one boron atom introduced into the amorphous Al₆₀Ti₄₀ structure, in one cell, at the most stable site, with nearby atoms Al 2.19, Al 2.23, Ti 2.31, Ti 2.32, Al 2.37, Ti 2.38, Ti 2.60 Å away
functional: DFT-r2SCAN
remark: a learned potential made the glass
B vib. freq. (lowest of 3, fixed host): 325 cm⁻¹
rigid-host ν_vib(B) for the middle of the three modes: 480 cm⁻¹
ω_max of the three B vibrational modes in the frozen-host approximation: 523 cm⁻¹

subsurface interstitial B under the Si-terminated ZrSi2(021) surface, axes c < a < b, 1.6 B atoms/nm², most stable site up to 2.58 Å deep
functional: rev-vdW-DF2
remark: metastable, as a structure with a displaced host atom lies lower
frozen-host frequency of the lowest-lying of the three vibrational modes of the boron atom: 279 cm⁻¹
middle of three vibrational eigenfrequencies with only the B atom free to move: 351 cm⁻¹
B vib. freq. (fixed host, max. of 3 modes): 474 cm⁻¹

one boron atom introduced into the amorphous Ti₃₅Si₂₂N₄₃ structure, in one cell, at the highest saddle of the easiest endless path, with nearby atoms N 1.44, Ti 2.14, Ti 2.23, Ti 2.30 Å away
functional: DFT-r2SCAN
remark: a learned potential made the glass; no mode is imaginary here, as the unstable one also moves the host
B vib. freq. (lowest of 3, fixed host): 125 cm⁻¹
rigid-host ν_vib(B) for the middle of the three modes: 614 cm⁻¹
ω_max of the three B vibrational modes in the frozen-host approximation: 872 cm⁻¹